Computed values

| crystal | symmetry | case | theory | vacuum work function [eV] |
|---|---|---|---|---|
| B2 DyCd (211) surface | - | - | r²SCAN | 3.40 |
| Sm-Ga-Sn compound Sm$_3$Ga$_2$Sn$_3$ | #63 | (130)-oriented surface | r²SCAN | 3.68 |
| Ba-Pd-Au compound BaPd$_3$Au$_2$ | #191 | (21$\bar{3}$0)-oriented surface | r²SCAN | 3.59 |
| Y-In-Ga compound Y$_2$InGa$_2$ | #127 | (201)-oriented surface | r²SCAN | 3.90 |